Computed values

* intermetallic ScCr5 (space group C2/m): r2SCAN average Cr-site bond length (first coordination sphere) 2.689 Å